DFT results

Within r2SCAN, the Be<sub>Ga</sub>–C<sub>O</sub> complex in monoclinic Ga<sub>2</sub>O<sub>3</sub> (most favourable atomic arrangement for each defect charge) (remark: the pair may not be bound; not checked against measurements) is found to have a relaxation volume (charge -1, Fermi level at the valence band top) of -0.7 Å³, a relaxation volume (charge -1, Fermi level at the conduction band bottom) of -7.9 Å³, a slope of the formation energy with tensile biaxial strain in the (001) plane (charge -1, Fermi level at the valence band top) of -155 meV/% and a slope of the formation energy with tensile strain under uniaxial stress along [100] (charge -1, Fermi level at the valence band top) of -81 meV/%. Within HSE06, the Ni<sub>i</sub> defect in cubic CaF<sub>2</sub> (at the global minimum of its migration energy profile) (remark: not checked against measurements) is found to have a relaxation volume (charge 0) of 24.8 Å³.